Simulation summary

clean (111) surface of iridium, surface Ir atom (bonded to 9 Ir, and to C of the adsorbate; 0.2 Å above the adsorbate-free surface's top heavy atom) beside the adsorbed product of the step Ni(CO)4 → Ni(CO)3* + CO*, coverage 0.98 × 10¹⁴ cm⁻²
functional: r2SCAN+rVV10
remark: the product may have lower forms
shortest bond length Ir-Ir: 2.69 Å
longest bond length Ir-Ir: 2.84 Å
bond length Ir-C (to the adsorbate): 1.84 Å